Calculated properties

## metathesis reaction MoCl5 + SiH(CH3)3 → MoHCl4 + SiCl(CH3)3 in the gas phase
ωB97M-V//ωB97X-D3(BJ) results
Eckart tunneling factor at the highest transition state (100 °C): 1
Eckart tunneling factor at the highest transition state (200 °C): 1
Eckart tunneling factor at the highest transition state (300 °C): 1
Eckart tunneling factor at the highest transition state (400 °C): 1